Simulation summary

When the gas-phase dissociative ionization e⁻ + ZnCl(dmae) → Zn(dmae)⁺ + Cl + 2 e⁻ (dmae: 2-dimethylaminoethoxo) is calculated with B2GP-PLYP-D3(BJ)//ωB97X-D3(BJ) (remark: not checked against measurements), the thermochemical threshold at 0 K is 11.19 eV.
We ran HSE06-D3(BJ)//r²SCAN+rVV10 on SiH4 adsorbed on pristine Ge(100) with tilted dimers in a p(2×2) arrangement (1.28 nm² surface unit cell) (remark: not checked against measurements) and found that its molecular adsorption energy (negative if bound) is -0.48 eV.
We ran RPBE on Mo at the Σ11 (113)[1-10] STGB in fcc Cu (1.18 solute atoms/nm²) (remark: the same calculation in r2SCAN missed its lab check) and found that its ΔE_seg of the lowest-energy segregation site vs. the most stable bulk Cu site (negative = favourable) is -0.12 eV.
When the gas-phase reaction BH2(OEt) → BH2(OH) + C2H4 is calculated with transition-state theory on r²SCAN-D4//PBE0-D3(BJ) (remark: not checked against measurements), the log10 of the HPL rate constant k∞ in s⁻¹ at 200 °C is -13.1, the log10 of the HPL rate constant k∞ in s⁻¹ at 300 °C is -8.4 and the log10 of the HPL rate constant k∞ in s⁻¹ at 400 °C is -5.1.
When the reaction cyclo[CH2CH2CH2CH2CH2CH]* → cyclo[CH2CH2CH2CH2CHCH]* + H* on Al-terminated Al3Ti(110) is calculated with RPBE//rev-vdW-DF2, the barrier height from the adsorbed reactant to the transition state is 1.36 eV.
We ran CCSD(T)//ωB97X-D3(BJ) on the gas-phase dissociative ionization e⁻ + SiF3(NEtMe) → SiF3 + NEtMe⁺ (rearranged) + 2 e⁻ (remark: not checked against measurements) and found that its thermochemical threshold at 0 K is 9.80 eV.
When an In atom (with a share of the trapped electrons; neighbours O at 2.06, 2.17, 2.24 and 2.43 Å; nearest metal Ga at 2.57 Å; 4.96 Å from the defect) at an O vacancy holding one H (charge -1; as H on metal; the missing O was bonded to 2 Ga and 1 Zn; nearest metals Zn at 1.9 Å, Ga at 2.0 Å, Ga at 2.7 Å, Ga at 3.2 Å and In at 3.4 Å) in amorphous indium gallium zinc oxide with an atomic ratio of In:Ga:Zn = 1:3:2 is calculated with HSE06 ΔSCF on r²SCAN geometries (remark: not checked against measurements; a learned potential made the glass; metals trap two of the electrons, and in HSE06 such forms are almost never as stable as charge +1; without the cell's charged background, about 0.2 eV higher per unit of positive charge), the ΔEB(In 3d) with respect to the pristine-film In average is -0.59 eV.
We ran r²SCAN+rVV10 on the etch step (*Si)2Si(OH)2 + H2O2(g) → (*Si)Si(OH)3 + *Si(OH) (H2O2 breaking the Si-Si back bond; once the site has reacted with 1 H2O) on Si(111) whose top-layer Si atoms each carry one H (surface unit cell of 1.15 nm²) and found that its zero-point correction to ΔEr, infinitely separated reactants to product is 0.09 eV.
We ran r²SCAN-D4//ωB97X-D3(BJ) on gaseous Te(iPr)2 (name: diisopropyltellurium) (remark: not checked against measurements; the ion is at best metastable) and found that its adiabatic electron affinity (anion is a weakly bound complex of fragments) is 0.13 eV and its vertical detachment energy of the anion (weakly bound fragments) is 1.78 eV.
We ran LAK + Boltzmann transport with a constant mean free path on Li2Sr3 in P4_2/mnm, no. 136 (r2SCAN-relaxed structure) (remark: not checked against measurements; the structure isn't fully relaxed) and found that its relative resistivity change in a transverse magnetic field (orbital effect, averaged over three axes, B times mean free path of 100 T nm) is 8.8 %, its relative resistivity change in a transverse magnetic field (orbital effect, averaged over three axes, B times mean free path of 1000 T nm) is 140 %, its relative resistivity change from orbital motion in a longitudinal magnetic field, averaged over three axes at Bℓ = 100 T nm is 5.3 % and its relative resistivity change from orbital motion in a longitudinal magnetic field, averaged over three axes at Bℓ = 1000 T nm is 49 %.
We ran PBE0-D3(BJ)//ωB97X-D3(BJ) on the gas-phase dissociative electron attachment e⁻ + ZnMe(OtBu) → ZnMe + OtBu⁻ (remark: not checked against measurements) and found that its thermochemical threshold at 0 K is 1.99 eV.
When a Si dangling bond (backed by one Ge, one O and one Si) near the interface of HfO2/SiO2 on Si0.75Ge0.25(001) strained to Si (0.6 Å into the Si0.75Ge0.25 from interface 1, the upper (001) face of Si0.75Ge0.25 against SiO2, total charge 0, reaction: Si• + H2 → Si-H + H) is calculated with r²SCAN + harmonic transition-state theory (remark: one path at one site in one model; the released atom ends up bonded, not free; only H's modes are counted; no tunnelling; the same calculation in HSE06 missed its lab check), the forward-rate isotope ratio, H over D, at T = 125 °C is 4.5, the forward-rate isotope ratio, H over D, at T = 400 °C is 2.9, the kinetic isotope effect on the reverse rate constant, kH/kD, at 125 °C is 3.8 and the kinetic isotope effect on the reverse rate constant, kH/kD, at 400 °C is 2.2.
We ran B2GP-PLYP-D3(BJ)//ωB97X-D3(BJ) on gaseous InCl2(NSi2H6) (name: dichloro(disilylamido)indium) (remark: not checked against measurements; the ion is at best metastable) and found that its adiabatic ionization energy is 9.21 eV.
When the reaction O-H* + B2H6 → O-B2H5* + H2 on amorphous Al2O3 with 7.2 OH per nm² (1.11 nm² cell) is calculated with optB88-vdW//r²SCAN+rVV10 (remark: r2SCAN+rVV10 missed its lab check on barriers; a higher saddle may lie on the way; one patch of a glass that a learned potential made; other bonds change too; the slab has a lower form), the ΔETS (vs. separated reactants) is 0.18 eV.
We ran r²SCAN+rVV10 on the reaction O-H* + Ta(NMe2)5 → O-Ta(NMe2)4* + HNMe2 (first ligand exchange) on a-Ta2O5 surface, OH coverage 4.7 nm⁻² (surface cell area 1.27 nm²) (remark: one patch of a glass that a learned potential made) and found that its Ta-O bond length of the newly formed bond in the product is 2.05 Å.
When the reaction GeH4(g) → GeH3* + H* (dissociative adsorption) at the two atoms of one dimer (bare Si and bare Si) on adsorbate-free Si(001)-2×1 with one Sb atom on the nearest crystallographically similar top site not bonded to the site (surface cell area 2.36 nm²) is calculated with RPBE//r²SCAN+rVV10 (remark: not checked against measurements), the adsorption energy of the reactant before it reacts (negative values mean binding) is 0.00 eV and the E(product) − E(separated reactants) is -1.85 eV.
We ran r2SCAN on an O atom (bonded to 3 In and 1 Zn; 3.69 Å from the defect) at interstitial H (charge -1; as a hydroxyl; nearest metals Ga at 2.4 Å, Zn at 2.6 Å, Ga at 2.6 Å, In at 2.7 Å and In at 2.9 Å) in amorphous InGaZnO4 (cooled at 3 K/ps) (remark: such values missed their lab check; a learned potential made the glass; metals trap two of the electrons, and in HSE06 such forms are almost never as stable as charge +1; includes a lasting rearrangement of the glass) and found that its ¹⁷O QCC (C_Q) is 1.93 MHz and its EFG tensor asymmetry is 0.88.
We ran BEEF-vdW on rescaled rev-vdW-DF2 geometries on one iodine atom incorporated on the silicon sublattice in the outermost plane of the silicon-terminated (021) face of ZrSi2 (axes c < a < b, I relaxes off the site) (remark: the same calculation in rev-vdW-DF2 missed its lab check on pure metals) and found that its substitution energy ΔE_sub (I source: HI gas minus 0.5 H2, Si sink: solid Si) is -1.91 eV and its impurity segregation energy, E(this site) − E(same site type 5.6 Å deep) is -5.16 eV.
We ran RPBE on r²SCAN geometries on a neutral Nb vacancy in Nb4N3 in I4/mmm (remark: not checked against measurements) and found that its defect formation energy with the Nb chemical potential set to bulk Nb is 1.45 eV.
We ran rev-vdW-DF2//r²SCAN+rVV10 on the etch step (*Si)SiF3 → *SiF + SiF2(g) (SiF2 leaving; once the site has reacted with 2 F2) on Si0.5Ge0.5(100)(2×1) with two F per dimer (one on each atom) (at the Si that starts bonded to F at 1.56, F at 1.58, F at 1.59 and Si at 2.34 Å, whose 1.59 Å bond breaks, whose 2.34 Å bond breaks, 1.22 nm² cell) (remark: r2SCAN+rVV10 missed its lab check on desorption; may include the relief of strain in an etched pit; one random arrangement of the alloy) and found that its energy change on reaction to the separated products is 2.01 eV.
We ran RPBE//rev-vdW-DF2 on the reaction SiI3OH* → SiI2OH* + I* on Si-terminated tetragonal WSi2(112) and found that its transition-state energy referenced to the vapor-phase reactant is 0.30 eV.
When the etch step (*NH)2(*O)SiF + H2O(g) → (*NH)(*O)SiF(OH) + *NH2 (H2O breaking the Si-N back bond; NH in place of two of the site's O neighbours) on α-cristobalite SiO2(101) with a single-silanol density of 4.9 × 10^14 cm⁻² (surface unit cell of 1.63 nm²) is calculated with transition-state theory on HSE06-D3(BJ)//r²SCAN+rVV10 (remark: r2SCAN+rVV10 missed its lab check on barriers), the log10(rate/s⁻¹) per free site, from the gas at 1 Torr and 25 °C is -12.1, the log10(rate/s⁻¹) per free site, from the gas at 1 Torr and 250 °C is -6.2, the log10(rate/s⁻¹) per free site, from the gas at 1 Torr and 600 °C is -3.0, the common logarithm of the elementary-step rate constant in s⁻¹ at 25 °C, referenced to the adsorbed state is -11.1, the common logarithm of the elementary-step rate constant in s⁻¹ at 250 °C, referenced to the adsorbed state is -1.2 and the common logarithm of the elementary-step rate constant in s⁻¹ at 600 °C, referenced to the adsorbed state is 4.1.
We ran PBEsol on rescaled r²SCAN geometries on a pair of substitutional aluminum atoms on the Mo sublattice of molybdenum in Im-3m, no. 229 (108-site supercell, 2.76 Å apart, on lattice sites 2.73 Å apart, sharing no host neighbours) (remark: the same calculation in r2SCAN missed its lab check on indium's pairs in Cu and Ag) and found that its binding energy (positive for attraction) is -0.329 eV.
When the gas-phase dissociation SiF2(NEtMe)⁻ → SiF2 + NEtMe⁻ is calculated with ωB97M-V//ωB97X-D3(BJ) (remark: not checked against measurements), the ΔE_diss(0 K) is 3.16 eV.
We ran r²SCAN+rVV10 on a neutral Al atom on Si's site in H/Si(111) (surface cell area 1.15 nm²) (remark: this method missed its lab check) and found that its segregation energy from the eighth atomic layer to the top atomic layer (negative if favourable) is 0.10 eV, its segregation energy from the eighth atomic layer to the second atomic layer (negative if favourable) is 0.10 eV, its segregation energy from the eighth atomic layer to the third atomic layer (negative if favourable) is -0.04 eV, its segregation energy from the eighth atomic layer to the fourth atomic layer (negative if favourable) is 0.00 eV and its segregation energy from the eighth atomic layer to the top atomic layer, with that site's H gone to the gas as ½ H2 (negative if favourable) is 0.11 eV.
We ran PBE0-D3(BJ)//ωB97X-D3(BJ) on the exit-channel complex of the protolysis InF3(g) + HI(g) → InF2I(g) + HF(g) (singlet state) (remark: not checked against measurements) and found that its H(298 K) − ΣH(free reactants, 298 K) is -156.2 kJ/mol.
When one P atom on free-standing monolayer h-BN with a divacancy is calculated with RPBE-D3(0) on r²SCAN+rVV10 geometries (remark: barely checked against measurements), the energy released on binding the free atom at its most stable site is 6.53 eV and the energy relative to an adatom on the pristine sheet (at its deepest site) is -6.39 eV.
We ran DD-PBE0 on a-In-Ga-Zn-O (In:Ga:Zn = 2:1:3) containing an O_i defect (at a site where it rests at charge 0 as a peroxide ion, with O bonded to In at 2.15 Å, In at 2.27 Å, and O bonded to Zn at 1.93 Å, Zn at 2.07 Å, Fermi level at the conduction band minimum, against ½O2) (remark: a learned potential made the glass; not checked against measurements, and a related check on crystals missed; one site in one model) and found that its E_f (q = 0) is 0.62 eV and its E_f (q = -2) is -1.13 eV.
We ran HSE06 on r²SCAN geometries on an In atom (neighbours O at 2.00, 2.06, 2.07, 2.19 and 2.64 Å; nearest metal Ga at 3.27 Å; 4.62 Å from the defect) at an O vacancy holding two H (charge +1; as H2; the missing O was bonded to 1 In and 2 Ga; nearest metals Ga at 2.1 Å, In at 2.5 Å, Ga at 2.6 Å, Ga at 2.9 Å and Ga at 3.4 Å) in amorphous In-Ga-Zn oxide (In:Ga:Zn = 1:4:1) (remark: a learned potential made the glass; this form is never the stable one in HSE06) and found that its Ns↑ − Ns↓ in the atom's PAW sphere is 0.003 electrons, its p-orbital spin population in the atom's PAW sphere is 0.001 electrons and its d-orbital spin population in the atom's PAW sphere is 0.000 electrons.
We ran harmonic transition-state theory on rev-vdW-DF2 on Mo(NH)F4* → MoF4* + NH* on the Mo/N-terminated β-Mo2N(001) surface (remark: this method missed its lab check on barriers) and found that its log10 of the rate constant of the forward reaction in s⁻¹ at 200 °C is -3.0, its log10 of the rate constant of the forward reaction in s⁻¹ at 300 °C is -0.2, its log10 of the rate constant of the forward reaction in s⁻¹ at 400 °C is 1.8 and its log10 kb (s⁻¹ per site, unit coverages) at 300 °C is -1.4.
When the gas-phase ion-pair formation e⁻ + MnCp(NH2) → MnCp⁺ + NH2⁻ + e⁻ is calculated with B2GP-PLYP-D3(BJ)//ωB97X-D3(BJ) (remark: not checked against measurements), the thermochemical threshold at 0 K is 9.33 eV.
We ran transition-state theory on r²SCAN+rVV10 on the reaction HfCp(NMe2)3 → Hf(C5H5)(NMe2)2* + NMe2* (HfCp(NMe2)3 = (cyclopentadienyl)tris(dimethylamido)hafnium) at a full inhibitor layer of benzaldehyde (bound by benzaldehyde → C7H5O* + ½ H2; 2.5 per nm²), less one molecule per cell, on bare ruthenium(0001) (1.57 nm² supercell, gas pressure 10 Pa) (remark: not checked against measurements; with estimated vibrations) and found that its log10 of the prefactor of the reaction from the adsorbed state in s⁻¹ at 250 °C is 8.4 and its log10[k(250 °C)/s⁻¹] for the adsorbed precursor state reacting is -8.7.